At the LAK on r2SCAN geometries level, an O atom (bonded to 1 In, 1 Ga and 2 Zn; 2.52 Å from the defect) at an O vacancy holding one H (charge -1; as H on metal; the missing O was bonded to 1 In and 2 Ga; nearest metals Ga at 1.5 Å, Ga at 1.7 Å, In at 2.7 Å, Zn at 3.1 Å and In at 3.5 Å) in amorphous In-Ga-Zn oxide (In:Ga:Zn = 1:3:2) (remark: such values missed their lab check; a learned potential made the glass; metals trap two of the electrons, and in HSE06 such forms are almost never as stable as charge +1; the sign means little, as η is near 1) shows a quadrupole coupling C_Q of ¹⁷O of 2.37 MHz.
At the HSE06 ΔSCF on r2SCAN+rVV10 geometries level, a C atom (in C6H20HfN3O3Zr; bonded to 3 H and N; one of 6 alike) of the adsorbed product of the step Hf-O-H* + Zr(NMe2)4 → Hf-O-Zr(NMe2)3* + HNMe2 (earlier: HfCl4 binds at O-H and loses Cl as HCl, then H2O replaces the grafted group's Cl with OH, releasing HCl (three times)) on α-cristobalite SiO2(101) with 4.9 single silanols per nm² (coverage 0.61 per nm²) (remark: its lab check passed, but had no case like this; the product may have lower forms) shows a core-level C 1s binding energy (from the vacuum level of the adsorbate-free surface, calibrated to one measured line) of 290.79 eV.
At the one-shot HSE06 on r2SCAN+rVV10 orbitals and geometries level, a slab model of the antipolar orthorhombic Pbca HfO2 (100) surface (free-standing, 2 cation layers) (indexed on a 10.0 × 5.2 × 5.0 Å cell, bare) (remark: not checked against measurements; the k-mesh can miss a band edge) shows an ionisation energy (mean of both faces) of 8.26 eV, an electron affinity (mean of both faces) of 2.76 eV and a computed band gap (counting any surface states) of 5.51 eV.
At the CCSD(T)//ωB97X-D3(BJ) level, the vapor-phase elimination of atomic O from FeOBr to give FeBr (remark: not checked against measurements; some of this molecule's thresholds have a large triples correction; a ground state's spin is unsure) shows a bond dissociation energy at 0 K of 4.84 eV.
At the ωB97X-D3(BJ) level, the SiF4 + CH3OH → SiF3OCH3 + HF protolysis transition state in the gas phase (singlet path) shows a H-F distance (forming bond) of 1.18 Å and a H-F Mayer bond order (forming bond) of 0.45.
At the ωB97M-V//ωB97X-D3(BJ) level, the gas-phase dissociation BH2(vinyl) → BH(vinyl) + H (remark: not checked against measurements) shows a bond dissociation energy at 0 K of 4.36 eV.
According to LC-ωPBE-D3(BJ)/SMD//B3LYP-D4, Y-O bond breaking by HF2⁻(aq) in Y2O3 modeled as an YF2(H2O)-OY(OH)2(H2O) cluster (3 further explicit waters, etchant at 1 mol/L, a path on which the metal first binds the new group) (remark: this method missed its lab check; in ωB97M-V/SMD it lies below a neighboring minimum, so is no barrier from that side; includes the metal's uptake of water; the metal may hold too few waters; forms with a further bridge, which can be much lower, were left out) has a Gibbs energy of the third transition state relative to the separated reactants (Y-O breaks, 25 °C) of -92.6 kJ/mol.
At the DLPNO-CCSD(T)/CBS//B3LYP-D4 plus ωB97M-V/SMD solvation level, aqueous-phase Si–H scission of SiF3-H by the HF2⁻ ion (3 further explicit waters, etchant at 1 mol/L, associative path) (remark: this method missed its lab check; rough, as its top isn't a saddle) shows a Gibbs energy barrier at 25 °C (largest rise from the reactants or any minimum reached first) of 32.0 kJ/mol and a log10 of the Eyring rate per bond in s⁻¹ (25 °C, 1 mol/L of etchant) of 7.2.
At the HSE06 hybrid DFT level, the vacancy-W pair (Va(Ga)–W(In)) in InGaZnO4 (indium gallium zinc oxide) (P2/m) (Ga and Zn ordered in rows, charge +1, spin 1/2, on the In site with 6 O at a mean 2.19 Å, about C1 symmetry, nucleus: In with 6 O at 2.14 to 2.21 Å, 4.85 Å from the atom with the most spin) (remark: not fully relaxed; the isotropic part lacks core polarization) shows a principal ¹¹⁵In hyperfine value (smallest in size) of -1.16 MHz, a principal ¹¹⁵In hyperfine value (middle in size) of -1.51 MHz and a principal ¹¹⁵In hyperfine value (largest in size) of -1.58 MHz.
At the r2SCAN meta-GGA level, an O vacancy near the interface of amorphous Al2O3 on amorphous SiO2 (5.9 Å into the amorphous SiO2 from interface 2, at a site bonded to 2 Si) (remark: one site in one model; not converged with the cell's size; the same calculation in HSE06 missed its lab check) shows a transition level above valence band of amorphous Al2O3 (+2/0) of 0.97 eV.
At the rev-vdW-DF2 level, hexafluoroacetylacetone (enol) adsorbed on Mo(110), with half a layer of O in threefold hollows (2×1) (coverage 0.89 per nm², reacted: split into C5HO2F6 (on Mo) and H (on O), 1 O-H bond opened) (remark: not checked against measurements; other products may be lower) shows a reactive adsorption energy from the gas (negative if exothermic) of -1.65 eV.
At the harmonic transition-state theory on optB88-vdW//rev-vdW-DF2 level, the elementary step Ru(acac)2* + H* → Ru(acac)* + acacH* over Ru(10-11) (Hacac: acetylacetone (enol), acac: acetylacetonate) (remark: the same calculation in rev-vdW-DF2 missed its lab check on barriers; close to its periodic image, so may depend on the cell's size; only an estimate, as no saddle converged) shows a log10 of the backward rate constant in s⁻¹ (300 °C, per site at unit coverages) of 0.1.
At the harmonic transition-state theory on optB88-vdW//rev-vdW-DF2 level, BH2N(CH3)2* dissociation into N(CH3)2* and BH2* on W(110) (remark: the same calculation in rev-vdW-DF2 missed its lab check on barriers; the barrier may be too low, as DFT didn't follow the whole path) shows a log10 of the forward rate constant in s⁻¹ (200 °C) of 2.8, a log10 of the forward rate constant in s⁻¹ (300 °C) of 4.8, a log10 of the forward rate constant in s⁻¹ (400 °C) of 6.2, a log10 of the backward rate constant in s⁻¹ (300 °C, per site at unit coverages) of 6.0 and a log10 of the reaction probability per collision from the gas (300 °C) of 0.0.
According to r2SCAN on r2SCAN+rVV10 geometries, the reaction Si-N + NH3 → Si-NH2 + H-N of one molecule with one Si-N bond in hydrogenated amorphous silicon carbonitride (SiCN:H) with 39% H (modelled as Si36N22C28H54) (at one 1.72 Å bond picked as typical, with the attacked Si bonded to 2 N and 2 C, and the leaving N to 3 Si at angles of 113° and 121° to the bond) (remark: the same calculation in r2SCAN+rVV10 missed its lab check on reaction energies; the glass is a bond-switching model; other bonds change too; the attacked bond doesn't fully break) has a reaction energy (from the free gas and the empty glass, negative if favourable) of 1.67 eV.
According to r2SCAN meta-GGA, Os substituting for Si (Os(Si)) in beta-trisilicon tetranitride (charge 0, atom: N with 2 Si at 1.71 to 1.73 Å and 1 Os at 1.86 Å, 1.9 Å from the defect) has a Bader charge of N (ground state) of -1.83 e and a change in the Bader charge of N (from the perfect crystal) of 0.48 e.
According to r2SCAN+rVV10, a free-standing (0001) film of 8 cation layers cut from α (corundum, R-3c) Al2O3 (indexed on a 4.8 × 4.8 × 13.0 Å cell, with 1 H2O taken up on each face per 20 Å² cell) (remark: not checked against measurements) has a mean cation Bader charge in cation layer 1 (counted from the surface, mean of both faces) of 2.50 e, a mean cation Bader charge in cation layer 2 (counted from the surface, mean of both faces) of 2.52 e, a mean cation Bader charge in cation layer 3 (counted from the surface, mean of both faces) of 2.52 e and a mean cation Bader charge in cation layer 4 (counted from the surface, mean of both faces) of 2.52 e.
At the transition-state theory on r2SCAN+rVV10 level, the reaction H2(g) + Cl* → H* + HCl(g) (exchange with a surface group; the two bonds swap partners) at a surface Si atom on biaxially strained Cl-covered Si(001)-(2×1), ε = +3.0% (2.51 nm² cell) (remark: not checked against measurements) shows a log10 of the rate of crossing the barrier in s⁻¹ (from the gas at 1 Torr, per free site, 400 °C) of -9.9, a log10 of the rate of crossing the barrier in s⁻¹ (from the gas at 1 Torr, per free site, 600 °C) of -6.6, a log10 of the rate of crossing the barrier in s⁻¹ (from the gas at 1 Torr, per free site, 800 °C) of -4.6 and a log10 of the rate of crossing the barrier in s⁻¹ (from the gas at 1 Torr, per free site, 1000 °C) of -3.1.
According to r2SCAN+rVV10, F substituting for Se (F(Se)) in 2H-tungsten(IV) selenide has a unpaired electrons (charge +1) of 0.0, a unpaired electrons (charge 0) of 1, a unpaired electrons (charge -1) of 0.0 and a local moment on the F atom (charge 0, in its PAW sphere) of 0.04 μB.
At the r2SCAN+rVV10 level, anatase-type TiO2 containing 1 oxygen vacancy and 2 Ti-site Ga for every 8 formula units (lowest arrangement found, stress-free, space group C2/m) (remark: not checked against measurements; the anatase cell is probably only metastable) shows a share of O in the valence band edge of 0.96 and a share of Ti in the conduction band edge of 0.96.
At the ωB97M-V//ωB97X-D3(BJ) level, the gas-phase dissociation HfF4(PMe3)⁺ → HfF4⁺ + PMe3 (remark: not checked against measurements) shows a dissociation energy at 0 K of 6.42 eV.
At the transition-state theory on optB88-vdW//r2SCAN+rVV10 level, the reaction SiH3(NiPr2) → C6H16NSi* + H* (by C-H scission; SiH3(NiPr2) = (diisopropylamino)silane) on bare Cu(111) slab (0.88 nm² cell, gas at 10 Pa) (remark: r2SCAN+rVV10 missed its lab check on sticking probabilities; with estimated vibrations) shows a log10 of the rate constant of the reaction from the adsorbed state in s⁻¹ (250 °C) of 2.9.
According to B2GP-PLYP-D3(BJ)//ωB97X-D3(BJ), the gas-phase dissociative ionization e⁻ + GeCl2(OiPr) → GeCl2 + OiPr⁺ (rearranged) + 2 e⁻ (remark: not checked against measurements) has a thermochemical threshold energy at 0 K of 7.47 eV.
According to binary-encounter-Bethe (BEB) theory on Hartree-Fock orbitals with an ωB97M-V threshold, gaseous BH2(CF3) (name: (trifluoromethyl)borane) (remark: not checked against measurements) has a peak total electron-impact ionization cross section of 6.50 Å² and an electron energy at the peak of the ionization cross section of 108 eV.
At the ωB97M-V/SMD//B3LYP-D4 level, the intermediate in the aqueous oxidation of the Ge-Si bond of Ge(SiH3)2F-SiH3 (a cluster model of SiGe) by peracetic acid (3 further explicit waters, etchant at 1 mol/L, multistep oxidation; at this point: with the bond whole) shows a Ge-Si Wiberg bond order (bond to the leaving group) of 0.86, an intrinsic atomic orbital charge on the central Ge of 0.27 e and an intrinsic atomic orbital charge on the leaving Si of 0.62 e.